{"formula": "Be₈Ge₈BiP₁₅", "sg": "P1, no. 1", "xc": "r²SCANh", "net magnetic moment [μB/atom]": 0.00}
{"formula": "Ba₃BiO₅", "sg": "P1̄, no. 2", "xc": "r²SCAN+rVV10", "volume [Å³/atom]": 19.1}
{"formula": "Sr12BiV7O32", "sg": "P1", "xc": "r2SCAN", "shear modulus [GPa]": 36, "Young's modulus [GPa]": 95}
{"formula": "EuGe₁₆Te₃₁", "sg": "P1, no. 1", "xc": "r²SCAN+rVV10", "bulk modulus [GPa]": 16}
{"formula": "SrSn₂O₅", "sg": "Cmcm, no. 63", "xc": "HSE06", "net magnetic moment [μB/atom]": 0.00}
{"formula": "Ni6GaGe", "sg": "Fm-3m", "xc": "r2SCAN", "volume [Å³/atom]": 11.1}
{"formula": "W₂N₃ (ditungsten trinitride)", "sg": "R3̄m, no. 166", "xc": "r2SCAN", "volume [Å³/atom]": 11.2}
{"formula": "ScHf₃N₅", "sg": "Cm, no. 8", "xc": "r2SCAN", "volume [Å³/atom]": 12.8}